When an O atom (bonded to 2 Ga and 1 Zn at 1.87 to 1.96 Å) in reduced-density amorphous InGaZnO4 (ρ = 5.24 g cm⁻³) (defect-free, melt-quenched sample 8) is calculated with LAK on r2SCAN geometries (remark: such values missed their lab check; a learned potential made the glass), the nuclear quadrupole coupling constant C_Q of ¹⁷O is 4.27 MHz.
When an O atom (bonded to 2 Ga and 2 Zn; 3.81 Å from the defect) at an O vacancy holding one H (charge +1; as H on metal; the missing O was bonded to 2 Ga and 2 Zn; nearest metals Ga at 1.8 Å, Zn at 2.1 Å, Ga at 2.4 Å, Zn at 2.6 Å and Ga at 3.4 Å) in amorphous Ga-Zn oxide (Ga:Zn = 2:1) is calculated with r²SCAN (remark: such values missed their lab check; a learned potential made the glass), the nuclear quadrupole coupling constant C_Q of ¹⁷O is 2.43 MHz and the EFG asymmetry parameter η is 0.83.
When an O atom (bonded to 2 In, 1 Ga and 1 Zn; 2.33 Å from the defect) at an O vacancy (charge +2; the missing O was bonded to 2 In, 1 Ga and 1 Zn; nearest metals Zn at 2.0 Å, In at 2.2 Å, Ga at 2.3 Å, In at 2.6 Å and Zn at 3.1 Å) in amorphous In-Ga-Zn oxide (In:Ga:Zn = 4:2:3) is calculated with LAK on r2SCAN geometries (remark: such values missed their lab check; a learned potential made the glass), the nuclear quadrupole coupling constant C_Q of ¹⁷O is -2.87 MHz.
When an O atom (bonded to 1 In, 2 Ga and 1 Zn; to 1 In and 2 Ga without the defect; 3.71 Å from the defect) at interstitial H (charge -1; as a hydroxyl; nearest metals In at 2.5 Å, In at 2.7 Å, Ga at 2.8 Å, In at 2.8 Å and In at 2.9 Å) in amorphous In-Ga-Zn oxide (In:Ga:Zn = 2:2:1) is calculated with HSE06 on r2SCAN geometries (remark: such values missed their lab check; a learned potential made the glass; metals trap two of the electrons, and in HSE06 such forms are almost never as stable as charge +1), the nuclear quadrupole coupling constant C_Q of ¹⁷O is -2.63 MHz.